{"compound": "gadolinium-doped ZrO2 in the polar Pca2_1 phase, Gd on 6.25% of cation sites with compensating V_O on 1.56% of O sites", "system": "Zr30Gd2O63 SQS supercell, one configuration, matched to the polar phase's (001) plane at 0% biaxial strain, own lowest-energy orientation", "method": "LDA", "remark": "not checked against measurements", "shortest pseudocubic lattice parameter [angstrom]": 5.043, "intermediate pseudocubic lattice parameter [angstrom]": 5.074, "longest pseudocubic lattice parameter [angstrom]": 5.216}
{"compound": "monoclinic (P21/c) ZrO2 with Ge on 3.12% of the cation sites and uncompensated vacancies on 1.56% of the O sites", "system": "stress-free, one quasi-random Zr31GeO63 cell", "method": "HSE06", "remark": "not checked against measurements", "shortest pseudocubic lattice parameter [angstrom]": 5.146, "intermediate pseudocubic lattice parameter [angstrom]": 5.207, "longest pseudocubic lattice parameter [angstrom]": 5.328}
{"compound": "O-deficient, In-doped monoclinic ZrO2 (P21/c), 6.25% of cation sites holding In and 1.56% of O sites empty for charge neutrality", "system": "zero external stress, random alloy modelled by one Zr30In2O63 SQS", "method": "PBEsol", "remark": "not checked against measurements", "shortest pseudocubic lattice parameter [angstrom]": 5.140, "intermediate pseudocubic lattice parameter [angstrom]": 5.208, "longest pseudocubic lattice parameter [angstrom]": 5.308}
{"compound": "ZrO2:Y,Ge (P21/c monoclinic), Y on 6.25% and Ge on 3.12% of cation sites, compensating vacancies on 1.56% of O sites", "system": "zero external stress, random alloy modelled by one Zr29Y2GeO63 SQS", "method": "HSE06", "remark": "not checked against measurements", "shortest pseudocubic lattice parameter [angstrom]": 5.177, "intermediate pseudocubic lattice parameter [angstrom]": 5.203, "longest pseudocubic lattice parameter [angstrom]": 5.340}
{"compound": "antipolar Pbca phase of HfO2 with Mg substituted on 9.38% of the cation sites and 4.69% of the O sites vacant for charge compensation", "system": "zero external stress, random alloy modelled by one Hf29Mg3O61 SQS", "method": "r2SCAN", "remark": "not checked against measurements", "shortest pseudocubic lattice parameter [angstrom]": 5.021, "intermediate pseudocubic lattice parameter [angstrom]": 5.096, "longest pseudocubic lattice parameter [angstrom]": 5.182}
{"compound": "t-HfO2:Cd (P42/nmc) with 6.25% Cd on the cation sublattice and 3.12% charge-compensating V_O on the O sublattice", "system": "zero external stress, random alloy modelled by one Hf30Cd2O62 SQS", "method": "r2SCAN+rVV10", "remark": "not checked against measurements; the tetragonal cell is distorted, and is tetragonal only on average", "shortest pseudocubic lattice parameter [angstrom]": 5.087, "intermediate pseudocubic lattice parameter [angstrom]": 5.088, "longest pseudocubic lattice parameter [angstrom]": 5.129}
{"compound": "monoclinic (P21/c) HfO2 with Eu on 12.5% of the cation sites and compensating vacancies on 3.12% of the O sites", "system": "stress-free, one quasi-random Hf28Eu4O62 cell", "method": "HSE06", "remark": "not checked against measurements", "shortest pseudocubic lattice parameter [angstrom]": 5.183, "intermediate pseudocubic lattice parameter [angstrom]": 5.214, "longest pseudocubic lattice parameter [angstrom]": 5.339}
{"compound": "antipolar Pbca phase of ZrO2 with Y substituted on 18.8% of the cation sites and 4.69% of the O sites vacant for charge compensation", "system": "zero external stress, random alloy modelled by one Zr26Y6O61 SQS", "method": "PBEsol", "remark": "the antipolar phase is strongly distorted; a more distorted form of the stress-free antipolar phase is lower", "shortest pseudocubic lattice parameter [angstrom]": 5.089, "intermediate pseudocubic lattice parameter [angstrom]": 5.146, "longest pseudocubic lattice parameter [angstrom]": 5.240}
{"compound": "antipolar Pbca phase of ZrO2 with Zn substituted on 6.25% of the cation sites and 3.12% of the O sites vacant for charge compensation", "system": "zero external stress, random alloy modelled by one Zr30Zn2O62 SQS", "method": "PBEsol", "remark": "not checked against measurements", "shortest pseudocubic lattice parameter [angstrom]": 5.028, "intermediate pseudocubic lattice parameter [angstrom]": 5.098, "longest pseudocubic lattice parameter [angstrom]": 5.207}
{"compound": "antipolar orthorhombic (Pbca) HfO2 with Er on 18.8% of the cation sites and compensating vacancies on 4.69% of the O sites", "system": "stress-free, one quasi-random Hf26Er6O61 cell", "method": "r2SCAN", "remark": "not checked against measurements; a more distorted form of the stress-free antipolar phase is lower", "shortest pseudocubic lattice parameter [angstrom]": 5.079, "intermediate pseudocubic lattice parameter [angstrom]": 5.130, "longest pseudocubic lattice parameter [angstrom]": 5.248}
{"compound": "O-deficient, Ca-doped monoclinic HfO2 (P21/c), 3.12% of cation sites holding Ca and 1.56% of O sites empty for charge neutrality", "system": "Hf31CaO63 SQS supercell, one configuration, matched to the polar phase's (111) plane at +1% biaxial strain, own lowest-energy orientation", "method": "r2SCAN+rVV10", "remark": "not checked against measurements", "shortest pseudocubic lattice parameter [angstrom]": 4.920, "intermediate pseudocubic lattice parameter [angstrom]": 5.079, "longest pseudocubic lattice parameter [angstrom]": 5.283}
{"compound": "O-deficient, Tm-doped monoclinic Hf0.5Zr0.5O2 (P21/c), 18.8% of cation sites holding Tm and 4.69% of O sites empty for charge neutrality", "system": "zero external stress, random alloy modelled by one Hf13Zr13Tm6O61 SQS", "method": "r2SCAN+rVV10", "remark": "not checked against measurements", "shortest pseudocubic lattice parameter [angstrom]": 5.177, "intermediate pseudocubic lattice parameter [angstrom]": 5.210, "longest pseudocubic lattice parameter [angstrom]": 5.320}
{"compound": "antipolar Pbca phase of Hf0.5Zr0.5O2 with Ga substituted on 6.25% of the cation sites and 1.56% of the O sites vacant for charge compensation", "system": "zero external stress, random alloy modelled by one Hf15Zr15Ga2O63 SQS", "method": "r2SCAN+rVV10", "remark": "not checked against measurements", "shortest pseudocubic lattice parameter [angstrom]": 5.003, "intermediate pseudocubic lattice parameter [angstrom]": 5.065, "longest pseudocubic lattice parameter [angstrom]": 5.219}
{"compound": "ZrO2, tetragonal, S.G. P42/nmc, cation sites 12.5% La and 12.5% Nb", "system": "zero external stress, random alloy modelled by one Zr24La4Nb4O64 SQS", "method": "r2SCAN+rVV10", "remark": "not checked against measurements", "shortest pseudocubic lattice parameter [angstrom]": 5.161, "intermediate pseudocubic lattice parameter [angstrom]": 5.173, "longest pseudocubic lattice parameter [angstrom]": 5.243}
{"compound": "HfO2, tetragonal, S.G. P42/nmc, cation sites 3.12% Gd and 3.12% Nb", "system": "zero external stress, random alloy modelled by one Hf30GdNbO64 SQS", "method": "LDA", "remark": "not checked against measurements", "shortest pseudocubic lattice parameter [angstrom]": 5.010, "intermediate pseudocubic lattice parameter [angstrom]": 5.017, "longest pseudocubic lattice parameter [angstrom]": 5.109}
{"compound": "yttrium–titanium co-doped tetragonal ZrO2 (P42/nmc), on 6.25% and 3.12% of cation sites respectively, with 1.56% of O sites vacant as compensation", "system": "zero external stress, random alloy modelled by one Zr29Y2TiO63 SQS", "method": "r2SCAN", "remark": "not checked against measurements", "shortest pseudocubic lattice parameter [angstrom]": 5.109, "intermediate pseudocubic lattice parameter [angstrom]": 5.109, "longest pseudocubic lattice parameter [angstrom]": 5.196}
{"compound": "monoclinic (P21/c) Hf0.75Zr0.25O2 with Sc on 6.25% of the cation sites and compensating vacancies on 1.56% of the O sites", "system": "stress-free, one quasi-random Hf23Zr7Sc2O63 cell", "method": "PBEsol", "remark": "not checked against measurements", "shortest pseudocubic lattice parameter [angstrom]": 5.112, "intermediate pseudocubic lattice parameter [angstrom]": 5.175, "longest pseudocubic lattice parameter [angstrom]": 5.277}
{"compound": "monoclinic ZrO2 (P21/c) missing 3.12% of its O atoms, with the resulting vacancies uncompensated", "system": "σ = 0, Zr32O62 supercell", "method": "PBEsol", "remark": "not checked against measurements", "shortest pseudocubic lattice parameter [angstrom]": 5.123, "intermediate pseudocubic lattice parameter [angstrom]": 5.211, "longest pseudocubic lattice parameter [angstrom]": 5.283}
{"compound": "O-deficient, Sb-doped monoclinic Hf0.5Zr0.5O2 (P21/c), 18.8% of cation sites holding Sb and 4.69% of O sites empty for charge neutrality", "system": "zero external stress, random alloy modelled by one Hf13Zr13Sb6O61 SQS", "method": "PBEsol", "remark": "not checked against measurements", "shortest pseudocubic lattice parameter [angstrom]": 5.173, "intermediate pseudocubic lattice parameter [angstrom]": 5.195, "longest pseudocubic lattice parameter [angstrom]": 5.385}
{"compound": "t-Hf0.25Zr0.75O2:Gd (P42/nmc) with 12.5% Gd on the cation sublattice and 3.12% charge-compensating V_O on the O sublattice", "system": "zero external stress, random alloy modelled by one Zr21Hf7Gd4O62 SQS", "method": "r2SCAN+rVV10", "remark": "not checked against measurements; the tetragonal cell is distorted, and is tetragonal only on average", "shortest pseudocubic lattice parameter [angstrom]": 5.134, "intermediate pseudocubic lattice parameter [angstrom]": 5.136, "longest pseudocubic lattice parameter [angstrom]": 5.160}
{"compound": "strontium-doped HfO2 in the polar Pca2_1 phase, Sr on 3.12% of cation sites with compensating V_O on 1.56% of O sites", "system": "Hf31SrO63 SQS supercell, one configuration, matched to the polar phase's (001) plane at +3% biaxial strain, own lowest-energy orientation", "method": "r2SCAN", "remark": "not checked against measurements", "shortest pseudocubic lattice parameter [angstrom]": 4.971, "intermediate pseudocubic lattice parameter [angstrom]": 5.186, "longest pseudocubic lattice parameter [angstrom]": 5.417}
{"compound": "tetragonal (P42/nmc) Hf0.5Zr0.5O2 with Ti on 6.25% of the cation sites", "system": "clamped to the polar phase's (001) plane at +1% biaxial strain, in its own lowest orientation, one quasi-random Hf15Zr15Ti2O64 cell", "method": "r2SCAN+rVV10", "remark": "not checked against measurements; the tetragonal cell is distorted, and is tetragonal only on average", "shortest pseudocubic lattice parameter [angstrom]": 5.055, "intermediate pseudocubic lattice parameter [angstrom]": 5.069, "longest pseudocubic lattice parameter [angstrom]": 5.295}
{"compound": "antipolar orthorhombic (Pbca) HfO2 with Nd on 18.8% of the cation sites and compensating vacancies on 4.69% of the O sites", "system": "stress-free, one quasi-random Hf26Nd6O61 cell", "method": "LDA", "remark": "not checked against measurements; the antipolar phase is strongly distorted", "shortest pseudocubic lattice parameter [angstrom]": 5.075, "intermediate pseudocubic lattice parameter [angstrom]": 5.111, "longest pseudocubic lattice parameter [angstrom]": 5.193}
{"compound": "baddeleyite-type (P21/c) ZrO2 with 12.5% Nb substitution and 3.12% charge-compensating vacancies, both as a share of cation sites", "system": "zero external stress, random alloy modelled by one Zr27Nb4O64 SQS", "method": "PBEsol", "remark": "not checked against measurements", "shortest pseudocubic lattice parameter [angstrom]": 5.107, "intermediate pseudocubic lattice parameter [angstrom]": 5.198, "longest pseudocubic lattice parameter [angstrom]": 5.269}